Computed values

Pd2IrTe3 (Pnma); r2SCAN meta-GGA; D(EF): 0.675 per eV per atom
Cu8AlTa21Se43 (P3, trigonal); r2SCAN+D4; net spin moment: 0.00 μ_B/atom
Li4CuGa2AsS8 (P-42m, tetragonal); an optimally tuned hybrid with spin-orbit coupling; calculated E_gap: 2.44 eV
Y3Si (P42/n); r2SCAN meta-GGA; E_form: -0.48 eV per atom